Ta₂NbC₃ (P3̄m1), at 3 GPa by PBE => change in volume -0.928 %